DFT results

When Sr$_{2}$Ti$_{2}$Sb$_{2}$OF$_{2}$ in I4/mmm (+1.5% biaxial strain in the (001) plane, other dimensions held) is calculated with DFT-PBE, the DOS within ~0.2 eV of E$_{F}$ is 0.414 states/eV per atom, the strain energy per atom is 4.943 meV atom⁻¹ and the avg. in-plane stress (+ = tension) is 2.737 GPa. We ran r2SCAN+D3(BJ)-ATM on WNbO4 in P-6m2 and found that its DOS within ~0.2 eV of E$_{F}$ is 0.412 states/eV per atom.